When a film of yttrium disilicide (10-11) [P6/mmm] on selenium dioxide (100) [P4₂/mbc] is calculated with r2SCAN+rVV10, the shortest distance across is 2.18 Å and the interface dipole is -1.92 eV.
When Fm-3m Cu(100) on R-3m Ba3Nb2O8(01-12), fit 3 is calculated with r2SCAN+rVV10, the shortest distance across is 2.00 Å and the interface dipole is 1.93 eV.
We ran r2SCAN+rVV10 on a film of Ti₂GaN(0001) [P6₃/mmc] on copper aluminum disulfide (101) [I-42d] and found that its shortest distance across is 2.37 Å and its interface dipole is 0.428 eV.
We ran r2SCAN+rVV10 on a film of platinum(111) [Fm-3m] on Ba₂OTe(001) [P4/nmm], lattice match 2 and found that its shortest distance across is 2.72 Å and its interface dipole is 3.20 eV.